compound	system	method	remark	nearest-neighbour H_ads–Co_surf distance [Å]
single H atom bound to the Co/Si-terminated CoSi(100) slab already bearing 5.1 I adatoms per nm²	surface cell area 1.17 nm²	rev-vdW-DF2	the search may have missed a lower arrangement of the layer	1.62